DFT results

We ran transition-state theory on rev-vdW-DF2//r2SCAN+rVV10 on the reaction aniline → C6H6N* + H* (by C-H scission) on pristine Ru(10-10) (lateral cell area 0.92 nm², under 10 Pa of gas) (remark: this method missed its lab check on sticking probabilities; its electronic state is in doubt; r2SCAN+rVV10's magnetism here may be an artefact) and found that its Arrhenius activation energy at 250 °C, relative to the adsorbed state is 0.17 eV, its log10[k(250 °C)/s⁻¹] for the adsorbed precursor state reacting is 11.5, its log10 of the reverse rate constant in s⁻¹ at 250 °C is 6.5 and its log10 γ (γ = reaction probability per collision) at 250 °C is 0.0. When the reaction [C4H9S]* + Ru(dmbd)(CO)3 → [C4H9S]Ru(dmbd)(CO)2* + CO (Ru(dmbd)(CO)3 = tricarbonyl(2,3-dimethylbutadiene)ruthenium) at a full inhibitor layer of butanethiol (bound by BuSH → C4H9S* + ½ H2; 5.6 per nm²) on bare TiN(100) (1.78 nm² cell, gas at 10 Pa) is calculated with transition-state theory on r2SCAN+rVV10 (remark: not checked against measurements; from a constrained structure, not a true saddle; its electronic state is in doubt; the reference layer relaxed to a lower form; with estimated vibrations), the Arrhenius activation energy at 250 °C, relative to the adsorbed state is 5.05 eV, the log10(A / s⁻¹) for the reaction from the adsorbed state at 250 °C is 11.1 and the log10[k(250 °C)/s⁻¹] for the adsorbed precursor state reacting is -37.5. When the reaction O-H* + MoO2Cl2 → O-MoO2Cl* + HCl at a full inhibitor layer of bis(dimethylamino)dimethylsilane (bound by SiMe2(NMe2)2 + H* → SiC4H12N* + C2H7N; 2.0 per nm²) on beta-Si3N4 (0001) with 6.0 OH and 6.0 NH groups per nm² (lateral cell area 1.50 nm², under 10 Pa of gas) is calculated with transition-state theory on rev-vdW-DF2//r2SCAN+rVV10 (remark: not checked against measurements; an unconfirmed saddle; the slab has a lower form; with estimated vibrations), the Arrhenius activation energy at 400 °C, relative to the adsorbed state is 1.80 eV, the log10[k(400 °C)/s⁻¹] for the adsorbed precursor state reacting is -0.2, the log10 of the reverse rate constant in s⁻¹ at 400 °C is 7.2 and the log10 γ (γ = reaction probability per collision) at 400 °C is -14.8. We ran transition-state theory on r2SCAN+rVV10 on the reaction [C6H5N]H* + GaMe3 → [C6H5N]GaMe2* + CH4 (GaMe3 = trimethylgallium) at a full inhibitor layer of aniline (bound by aniline → C6H6N* + ½ H2; 2.6 per nm²) on bare Mo(110) (1.54 nm² cell, gas at 10 Pa) (remark: not checked against measurements; with estimated vibrations) and found that its Arrhenius activation energy at 250 °C, relative to the adsorbed state is 1.39 eV, its log10(A / s⁻¹) for the reaction from the adsorbed state at 250 °C is 10.9, its log10[k(250 °C)/s⁻¹] for the adsorbed precursor state reacting is -2.5, its log10 of the reverse rate constant in s⁻¹ at 250 °C is -2.4 and its log10 γ (γ = reaction probability per collision) at 250 °C is -12.8. When the reaction [C4H9O3P]H* + Ru(EtCp)(dmpd) → [C4H9O3P]Ru(EtCp)* + Hdmpd (Ru(EtCp)(dmpd) = (2,4-dimethylpentadienyl)(ethylcyclopentadienyl)ruthenium) at a full inhibitor layer of butylphosphonic acid (bound by BuPO3H2 + OH* → PC4H10O3* + H2O; 3.4 per nm²) on amorphous SiO2 with 4.1 OH per nm² (1.45 nm² cell, gas at 10 Pa) is calculated with transition-state theory on r2SCAN+rVV10 (remark: not checked against measurements; a higher saddle may lie on the way; an unconfirmed saddle; one patch of a glass that a learned potential made; the slab has a lower form; with estimated vibrations), the Arrhenius activation energy at 250 °C, relative to the adsorbed state is 1.57 eV, the log10(A / s⁻¹) for the reaction from the adsorbed state at 250 °C is 14.2, the log10[k(250 °C)/s⁻¹] for the adsorbed precursor state reacting is -0.9, the log10 of the reverse rate constant in s⁻¹ at 250 °C is 0.6 and the log10 of the forward rate per site in s⁻¹ at 250 °C, ignoring the reverse reaction is -9.3. We ran transition-state theory on r2SCAN+rVV10 on the reaction [C4H9O3P]H* + MoCl5 → [C4H9O3P]MoCl4* + HCl at a full inhibitor layer of butylphosphonic acid (bound by BuPO3H2 → PC4H10O3* + ½ H2; 5.4 per nm²) on pristine Cu(111) (lateral cell area 1.48 nm², under 10 Pa of gas) (remark: not checked against measurements; from a constrained structure, not a true saddle; the adsorbed precursor is ionized, so this holds only at about one per cell; with estimated vibrations) and found that its Arrhenius activation energy at 400 °C, relative to the adsorbed state is 3.44 eV, its log10(A / s⁻¹) for the reaction from the adsorbed state at 400 °C is 12.7 and its log10[k(400 °C)/s⁻¹] for the adsorbed precursor state reacting is -13.0. When the reaction OH* + EtSH → SEt* + H2O (EtSH = ethanethiol) on amorphous HfO2 with 6.7 OH per 100 Å² of surface (lateral cell area 1.19 nm², under 10 Pa of gas) is calculated with transition-state theory on optB88-vdW//r2SCAN+rVV10 (remark: r2SCAN+rVV10 missed its lab check on sticking probabilities; an approximate top, which may be no true saddle; one patch of a glass that a learned potential made), the Arrhenius activation energy at 250 °C, relative to the adsorbed state is 0.40 eV, the log10[k(250 °C)/s⁻¹] for the adsorbed precursor state reacting is 8.4, the log10 of the reverse rate constant in s⁻¹ at 250 °C is 10.9 and the log10 γ (γ = reaction probability per collision) at 250 °C is -2.4. We ran transition-state theory on rev-vdW-DF2//r2SCAN+rVV10 on the reaction Mo(CO)6 → Mo(CO)5* + CO* at a full inhibitor layer of 1-hexyne (bound by BuCCH → C6H9* + ½ H2; 5.4 per nm²), less one molecule per cell, on pristine W(110) (lateral cell area 1.48 nm², under 10 Pa of gas) (remark: not checked against measurements; a structure isn't fully relaxed; an upper limit; from a constrained structure, not a true saddle; its electronic state is in doubt; other bonds change too; the top may be a constrained point on the way into the layer; the true top may be higher; with estimated vibrations) and found that its Arrhenius activation energy at 250 °C, relative to the adsorbed state is 1.98 eV and its log10[k(250 °C)/s⁻¹] for the adsorbed precursor state reacting is -9.1. We ran transition-state theory on r2SCAN+rVV10 on the reaction O-H* + HfI4 → O-HfI3* + HI on amorphous Al2O3 with 7.2 OH per 100 Å² of surface (lateral cell area 1.11 nm², under 10 Pa of gas) (remark: this method missed its lab check on sticking probabilities; a higher saddle may lie on the way; a lower path may exist; includes a surface proton's move; one patch of a glass that a learned potential made; other bonds change too; the slab has a lower form) and found that its Arrhenius activation energy at 250 °C, relative to the adsorbed state is 0.76 eV, its log10(A / s⁻¹) for the reaction from the adsorbed state at 250 °C is 12.5 and its log10[k(250 °C)/s⁻¹] for the adsorbed precursor state reacting is 5.2.